Within r2SCAN (on a learned potential's structures, which DFT didn't relax again where its forces were small, with any size correction from that potential's own relaxations), HfZr2WC4 (hafnium zirconium tungsten carbide) (space group P6_3/mmc, hexagonal) (ion: Cu, by: interstitial, directions: 1) is found to have a copper interstitial migration energy along the most favorable pathway of 1.04 eV.
Within r2SCAN (on a learned potential's structures, which DFT didn't relax again where its forces were small, with any size correction from that potential's own relaxations), La2Ti3O9 (lanthanum titanium oxide) (space group P-3c1, trigonal) (ion: Cu, by: interstitial, directions: 1) is found to have a copper interstitial migration energy along the most favorable pathway of 3.98 eV.